With r2SCAN with spin–orbit coupling, we obtain for SrAl₂Ge₂ (P3̄m1) (remark: The undoped crystal's own electrons and holes change the coefficient by 10 μV/K or more up to 10²⁰ per cm³ at 300 K, up to 10²⁰ at 600 K and up to 10²⁰ at 900 K, and the second set's often at heavier doping and lower temperature too. Those values, of which some even have their sign reversed, hang on the overlap, and on giving electrons and holes the same relaxation time. r2SCAN can close a real gap. HSE06 gives these bands no gap) a ni(300 K) of 7e+19 per cm³, a ni(600 K) of 1e+20 per cm³ and a ni(900 K) of 1.5e+20 per cm³.

Calculations on half-Heusler TiRhBi (temperature: 300 K) with r2SCAN yield a lattice thermal conductivity κL of 12 W/mK, a lattice thermal conductivity κ_pure of isotopically pure material of 12 W/mK, a lattice thermal conductivity κL for 100 nm grains of 6.3 W/mK, a phononic thermal diffusivity of 6.4 mm²/s, a constant-volume heat capacity of 1.94 MJ/(m³ K) and a heat-capacity-weighted mean anharmonic linewidth relative to frequency (%) of 0.64.

Calculations on NaAs (P2₁2₁2₁) with r2SCAN yield an elastic stiffness constant C11 of 49.8 GPa, an elastic stiffness constant C12 of 17.8 GPa, an elastic stiffness constant C13 of 16.9 GPa, an elastic stiffness constant C22 of 38.0 GPa, an elastic stiffness constant C23 of 16.5 GPa and an elastic stiffness constant C33 of 42.6 GPa.

With HSE06, we obtain for RbVO2(SO4) (P212121) an ε∞ of 2.94, an index of refraction (n) of 1.71, a birefringence Δn of 0.127, a reflectance in the transparent region below the gap of 0.069 and an electronic polarisability of 12.6 Å³ per formula unit.

Calculations on Ag₂ZnZr₂F₁₄ (C2/m) with r2SCAN (remark: without LO-TO splitting) yield an ω_max(Γ) of 622 cm⁻¹.

Calculations on CrW₃O₁₂ (P1) with r2SCAN with spin–orbit coupling yield a Seebeck coefficient α at 900 K without doping of 502 μV/K.

Calculations on TaNb2Sn (P42/mmc) with PBEsol with spin–orbit coupling yield a SC gap of 2.5 meV, a superconducting gap spread of 40 %, a London penetration length of 94 nm, a coherence length in the superconducting state of 8.4 nm, an electronic heat capacity coefficient renormalised by electron-phonon coupling of 27 mJ/(K² mol of formula units) and a total density of states at EF (spin up + spin down) of 1.24 per eV per atom.

Calculations on SrFeTeO₆ (C2) with r2SCAN+U yield a root-mean-square displacement of Sr along one axis at 298 K of 0.092 Å, a root-mean-square displacement of Fe along one axis at 298 K of 0.077 Å, a root-mean-square displacement of Te along one axis at 298 K of 0.072 Å and a root-mean-square displacement of O along one axis at 298 K of 0.094 Å.

Calculations on Zr₃Ni₄Bi₂Sb₂ (I4̄2m) with r2SCAN yield a r.m.s. amplitude of thermal vibration of Zr along the c-axis at T = 298 K of 0.067 Å, a 298 K rms displacement ⟨u_⊥c²⟩^(1/2) of zirconium atoms of 0.065 Å, a r.m.s. amplitude of thermal vibration of Ni along the c-axis at T = 298 K of 0.073 Å, a 298 K rms displacement ⟨u_⊥c²⟩^(1/2) of nickel atoms of 0.073 Å, a r.m.s. amplitude of thermal vibration of Bi along the c-axis at T = 298 K of 0.063 Å and a 298 K rms displacement ⟨u_⊥c²⟩^(1/2) of bismuth atoms of 0.080 Å.

Calculations on hP12-tungsten diboride (P6₃/mmc) with r2SCAN yield a W-projected ⟨ωph⟩ of 167 cm⁻¹ and a B-projected ⟨ωph⟩ of 637 cm⁻¹.

With HSE06 with spin–orbit coupling, we obtain for hole carriers in Pb₂VO₂F₅ (P1̄) a thermopower S with 1e+18 carriers/cm³ at 600 K of 720 μV/K, a thermopower S with 1e+19 carriers/cm³ at 600 K of 521 μV/K, a thermopower S with 1e+20 carriers/cm³ at 600 K of 324 μV/K and a thermopower S with 1e+21 carriers/cm³ at 600 K of 130 μV/K.

Calculations on ferrous pyrophosphate (P2₁/c) (temperature: 300 K) with r2SCAN+U yield a median phonon MFP for thermal transport of 3.3 nm, a κ-weighted median phonon speed of 2.8 km s⁻¹ and a median relaxation time τ of the heat carriers of 1.3 ps.